DFT results

| compound | system | theory | remark | zero-point correction to the reaction energy (from the separated reactants to the product) [eV] |
|---|---|---|---|---|
| (2×1)-reconstructed Si(100) carrying one Cl on every dimer atom | etch step Cl(g) → Cl (on its neighbour Si), with none of the surface's bonds parted (the first reaction of Cl• near the Si-Si back bond of (*Si)2(*SiCl)SiCl; doped with As; As in place of a subsurface Si, two bonds from the site), A = 1.18 nm² per surface cell | r2SCAN+rVV10 | the product is barely a minimum; without the halogen atom's spin-orbit coupling | 0.02 |